Calculated properties

Task: estimate the DFT (PBEsol) result for diffusion of hydrogen along the Σ5 (210)[001] symmetrical tilt grain boundary in body-centered cubic tungsten (remark: the same calculation in r2SCAN missed its lab check).
Answer: segregation energy from its most stable site in bulk W (negative if bound) -1.05 eV